Simulation summary

rhombohedral ZnIrF6 (space group R-3, rhombohedral) was studied in PBEsol+U+SOC, where its near-Fermi-level density of states (DOS, window half-width ≈ 0.2 eV) equals 0.692 states/eV per atom and its maximum atom-resolved spin moment equals 0.015 Bohr magnetons.
rhombohedral Mg2Cd2HgTe5 (space group R3m, rhombohedral) (external pressure of 1.5 GPa) was studied in DFT (LDA), where its calculated bandgap energy equals 0.60 eV.
Within r2SCAN+rVV10, orthorhombic Sn2SSe (space group Pmn21, orthorhombic) is found to have a maximum zone-centre vibrational frequency of the computational cell of 265.4 1/cm.
Within DFT-r2SCAN, trigonal ScCu3Ga2O6 (space group P-3m1, trigonal) (remark: without LO-TO splitting) is found to have a top zone-centre optical mode of 760 1/cm.
GeP (space group P-6m2) was studied in MS-B86bl, where its near-Fermi-level density of states (DOS, window half-width ≈ 0.2 eV) equals 0.404 states/eV per atom and its average v_F equals 11.10 10⁵ m/s.
Within PET-OMAD-S (machine-learned potential), tetragonal MgCu4P2 (space group P42/mnm, tetragonal) is found to have a bulk modulus K of 117 GPa.
monoclinic ZrSSe (space group P21/m, monoclinic) ((100)-plane biaxial strain: +1.5%, cell clamped out of plane) was studied in HSE06+D3, where its softest optical mode frequency at q = 0 (negative if unstable) equals 63.73 1/cm.
rhombohedral Pb2Sn2SeTe3 (space group R-3m, rhombohedral) was studied in DFT-r2SCAN (remark: doubtful), where its electron band mass equals 0.13 m0.